Calculated properties

MACE-MPA-0 (machine-learned potential) run on Nb2O5, neutral O monovacancy (site 4 of 5) in a sheet, 28-site supercell, μ_O at the O-rich limit finished: formation energy = 4.43 eV
DFT-LDA run on AgAu3Cd4Sb4 in P-43m, #215 (remark: doubtful) finished: mean density of states in a window of roughly ±0.4 eV centred on EF = 0.345 states/eV per atom
GGA-PBEsol run on MgAl(001) in Fd-3m, #227, 4.2 Å thick film finished: surface energy σ = 0.96 J m-2
PBE+D3 run on InGaPAs in P3m1, (11-20) surface, 8.3 Å film (remark: doubtful: it includes the strain energy of another functional's geometry) finished: surface energy σ = 0.66 J m-2
GGA-PBE run on ThCr2Si2-type BaPd2As2(100), 4.5 Å thick film (remark: doubtful: it includes the strain energy of another functional's geometry) finished: surface energy σ = 0.65 J m-2
MACE-MPA-0 (machine-learned potential) run on BaH2 in Pnma, Sc substituting for Ba, 1 in 8 finished: energy of substitution = 0.81 eV
GGA-PBEsol run on θ-Al2O3(100), 11.5 Å thick film finished: electron affinity χ = 2.58 eV [lab value: Al2O3 (phase not stated): electron affinity = 1.92 eV]
PBE+D3 run on Ga2AlAs3(010) in Imm2, #44, 6.1 Å thick film finished: electron affinity χ = 4.84 eV
PET-OMat-S+D3(BJ) (machine-learned potential) run on ordered Ge0.5Si0.5P in Cm, #8 finished: softest optical mode frequency at q = 0 (negative if unstable) = 71.30 cm^-1
HSE06@PBE run on MgCdSSe in P3m1, (11-20) surface, 4.2 Å film finished: electron affinity χ = 3.29 eV
DFT-LDA run on CoFe2 in Cmmm finished: lattice parameter a = 3.914 Å, cell length b = 11.76 Å, unit-cell edge length c = 2.766 Å, ρ_calc = 8.901 g/cm^3, average nearest-neighbor distance ⟨dNN⟩ = 2.396 Å, shortest nearest-neighbor distance = 2.396 Å
r²SCAN run on ThIr3B2 in P6/mmm, #191 finished: calculated band gap = 0.00 eV [lab value: band gap = 0 eV (hP6 (CaCu5 type), a metal, no gap)]
GGA-PBE run on rock-salt MgS in Fm-3m, (001) surface, 7.8 Å film (remark: doubtful: it includes the strain energy of another functional's geometry) finished: surface energy σ = 0.40 J m-2
DFT-LDA run on InTe-I(101), 11.1 Å thick film (remark: doubtful: it includes the strain energy of another functional's geometry) finished: surface energy σ = 0.47 J m-2
r²SCAN run on ordered Hf0.25Ti0.75Si in Pm, #6 finished: mean density of states in a window of roughly ±0.4 eV centred on EF = 0.352 states/eV per atom
r²SCAN run on PbSn4Se5 in I4/mmm, #139, substitutional As impurity at the Se site (next to 4 Pb and 2 Sn), 20% As-doped (remark: doubtful) finished: net magnetic moment of the simulation cell (spin only) = 0.000 Bohr magnetons, largest local magnetic moment (spin contribution) = 0.000 Bohr magnetons
GGA-PBEsol run on Ag3Zn in Pm-3m, (111) surface, 6.9 Å film finished: work function = 4.60 eV
r²SCAN run on orthorhombic PdS2 in Pbca, sheet, 1 layer finished: electron affinity χ = 4.51 eV
DFT-LDA run on ordered Zr0.5Ti0.5N(110) in P4/mmm, #123, 6.6 Å thick film finished: average nearest-neighbor distance ⟨dNN⟩ = 2.117 Å, height difference between the highest and lowest nuclei in the film = 4.524 Å, shortest nearest-neighbor distance = 1.987 Å
DFT-LDA run on Co2GeSi in P21, (001) surface, 4.5 Å film (remark: doubtful: it includes the strain energy of another functional's geometry) finished: surface energy σ = 2.29 J m-2
GGA-PBEsol run on CoAuSb4(110) in P2/m, #10, 9.5 Å thick film finished: average nearest-neighbor distance ⟨dNN⟩ = 2.479 Å, height difference between the highest and lowest nuclei in the film = 7.313 Å, shortest nearest-neighbor distance = 2.380 Å
GGA-PBEsol run on L1₁-ordered PtCu(10-10), 4.7 Å thick film finished: mean density of states in a window of roughly ±0.2 eV centred on EF = 0.896 states/eV per atom
GGA-PBE run on Ga2Al3As2Sb3(010) in Cm, #8, 4.3 Å thick film finished: calculated minimum direct band gap = 1.486 eV
MACE-MPA-0 (machine-learned potential) run on InGaPSb in R3m, #160, neutral Ga-on-In antisite defect, 28-atom supercell, -0.75% in-plane biaxial strain, (0001)-oriented in the ordered crystal's frame, pure-element reservoirs finished: formation energy = -0.16 eV